compound  symmetry  system  theory  remark  strain energy per atom [meV per atom]  uniaxial stress (tension positive) [GPa]
rock-salt indium phosphide  Fm-3m  -2.25% [111] uniaxial strain, lateral dimensions fixed  PET-OMat-S (machine-learned potential)  -  3.340  -2.259
Pb<sub>3</sub>Sn<sub>3</sub>S<sub>4</sub>Se<sub>2</sub>  P3m1  +2% [0001] uniaxial strain  LAK  doubtful: it relaxed to a cell whose proportions differ from the given one's by over 8%  0.503  0.273
Hf<sub>2</sub>ZrS<sub>6</sub>  Cm  +2% [100] uniaxial strain, lateral dimensions fixed  r2SCAN+D3(BJ)-ATM+SOC  -  3.820  2.695
CdAs<sub>2</sub> (cadmium diarsenide)  I4<sub>1</sub>22  -2.4% [110] uniaxial strain  PET-OMat-S (machine-learned potential)  -  2.208  -1.111